- Ra2MgMoO6 (Fm-3m), at 600 K: r2SCAN meta-GGA cubic forces at classical thermal displacements percent of harmonic 21, four phonon percent of heat carrying phonons scattering 10, tunnelling percent of conductivity 15
- BiGaTe (Pm), at T = 600 K: r²SCAN+rVV10 cubic forces at classical thermal displacements percent of harmonic 25, four phonon percent of heat carrying phonons scattering 19, tunnelling percent of conductivity 3
- ordered Mg0.2Cd0.8S (R3m), at T = 300 K: r²SCAN+rVV10 cubic forces at classical thermal displacements percent of harmonic 23, four phonon percent of heat carrying phonons scattering 28, tunnelling percent of conductivity 1
- Ca3Cr2Ti3O12 (Ia-3d), at T = 600 K: r²SCAN+U cubic forces at classical thermal displacements percent of harmonic 21, four phonon percent of heat carrying phonons scattering 8, tunnelling percent of conductivity 39
- BaMn(SeO4)2 (R-3), at 300 K: r²SCAN+U cubic forces at classical thermal displacements percent of harmonic 15, four phonon percent of heat carrying phonons scattering 12, tunnelling percent of conductivity 17
- B19 MoIr, at T = 600 K: r2SCAN meta-GGA cubic forces at classical thermal displacements percent of harmonic 17, four phonon percent of heat carrying phonons scattering 20, tunnelling percent of conductivity 1
- Ba2CaBi2 (Cmc21), at T = 600 K: r²SCAN+rVV10 cubic forces at classical thermal displacements percent of harmonic 27, four phonon percent of heat carrying phonons scattering 13, tunnelling percent of conductivity 15
- Sr2Al2SiO7 (P21), at T = 300 K: r2SCAN meta-GGA cubic forces at classical thermal displacements percent of harmonic 15, four phonon percent of heat carrying phonons scattering 8, tunnelling percent of conductivity 11
- lead metavanadate (PbV2O6) (C2/m), at T = 300 K: r²SCAN+rVV10 cubic forces at classical thermal displacements percent of harmonic 15, four phonon percent of heat carrying phonons scattering 15, tunnelling percent of conductivity 18
- Zn3In2Se6 (R3), at 600 K: r²SCAN+rVV10 cubic forces at classical thermal displacements percent of harmonic 29, four phonon percent of heat carrying phonons scattering 17, tunnelling percent of conductivity 7
- Cs2ZrSe3 (Cmcm), at T = 300 K: r²SCAN+rVV10 cubic forces at classical thermal displacements percent of harmonic 21, four phonon percent of heat carrying phonons scattering 20, tunnelling percent of conductivity 19
- BaCuScTe2Se (Cmcm), at T = 600 K: r²SCAN+rVV10 cubic forces at classical thermal displacements percent of harmonic 29, four phonon percent of heat carrying phonons scattering 16, tunnelling percent of conductivity 18
- tetragonal niobium oxyphosphate, at T = 300 K: r2SCAN meta-GGA cubic forces at classical thermal displacements percent of harmonic 13, four phonon percent of heat carrying phonons scattering 13, tunnelling percent of conductivity 3
- NbO(AsO4) (P4/n), at T = 600 K: r2SCAN meta-GGA cubic forces at classical thermal displacements percent of harmonic 20, four phonon percent of heat carrying phonons scattering 12, tunnelling percent of conductivity 10
- BiI2Br (C2/m), at T = 300 K: r²SCAN+rVV10 cubic forces at classical thermal displacements percent of harmonic 23, four phonon percent of heat carrying phonons scattering 15, tunnelling percent of conductivity 17
- MgAuF5 (P-1), at T = 300 K: r2SCAN meta-GGA cubic forces at classical thermal displacements percent of harmonic 18, four phonon percent of heat carrying phonons scattering 13, tunnelling percent of conductivity 8